Computed values

Compound, System, Method, Remark, Integrated s spin density within the atom's PAW sphere [electrons], p component of the local spin magnetization in the PAW sphere [electrons]
amorphous InGaZnO₄ cooled from the melt at 270 K/ps, "O atom (neighbours Ga at 1.88 Å (which has 4 O), Zn at 1.98 Å (3 O), Zn at 2.04 Å (4 O), In at 2.37 Å (5 O); 3.19 Å from the defect) at an O vacancy (charge +1; the missing O was bonded to 1 In and 2 Zn; nearest metals Zn at 1.9 Å, Zn at 2.0 Å, In at 2.7 Å, Ga at 3.6 Å and Zn at 3.6 Å)", r2SCAN, a learned potential made the glass; this form is never the stable one in HSE06, 0.005, 0.046